First-principles data

Al$_2$FeTa (space group C2/m)
functional: r2SCAN
ΔH$_f$: -0.27 eV/atom

RuV2O7 (space group I-42d)
functional: r2SCAN+rVV10
ΔH$_f$: -2.02 eV/atom

Ti$_3$C (space group Immm)
functional: r2SCAN
ΔH$_f$: -0.48 eV/atom

CuW (space group P$\bar{3}$)
functional: r2SCAN
ΔH$_f$: 0.06 eV/atom

WMnCo2 (space group Cmcm)
functional: r2SCAN
ΔH$_f$: -0.04 eV/atom

BeHg$_3$Se$_4$ (space group I$\bar{4}$2m)
functional: r2SCAN+rVV10
ΔH$_f$: -0.39 eV/atom

HfTiWAu (space group P4/nmm)
functional: r2SCAN
ΔH$_f$: -0.15 eV/atom

Cu$_2$O (space group Fd$\bar{3}$m)
functional: r2SCAN+rVV10
ΔH$_f$: -0.21 eV/atom
expt.: Cu2O (cubic, Pn-3m): formation enthalpy -166.7 kJ/mol (298 K)

Fe$_2$Sr$_2$As$_3$P (space group Pm)
functional: r2SCAN
ΔH$_f$: -0.78 eV/atom

Zn$_2$K$_2$O$_3$ (space group P4$_2$/mbc), spin-restricted
functional: r2SCAN
ΔH$_f$: -1.34 eV/atom

ScAg$_3$O$_3$ (space group P2$_1$/m)
functional: r2SCAN+rVV10
ΔH$_f$: -1.47 eV/atom

CrScBa$_2$N$_4$ (space group P$\bar{1}$)
functional: r2SCAN
ΔH$_f$: -1.11 eV/atom